First-principles data

monoclinic CdPb2SeTe2 in C2/m, (110) face, 8.3 Å slab by r2SCAN -> electron affinity 3.44 eV
orthorhombic CuSiO3 (copper(II) metasilicate) in Pmma, point defect Mo_Si, substitution level 1/8 by r2SCAN+rVV10 (remark: not the ground state; doubtful) -> total magnetization of the cell 7.948 μ_B, largest local magnetic moment (spin contribution) 0.717 μ_B